DFT results

When a tin substitutional on antimony in BiSbTe (space group Pnma) (1 in every 8 substituted) is calculated with r2SCAN+D3(BJ)-ATM+SOC, the substitution energy is 0.38 eV. When a manganese substitutional on titanium in Ti2CAs (space group R-3m) (1 in every 14 substituted) is calculated with DFT (PBEsol), the substitution energy is 1.67 eV.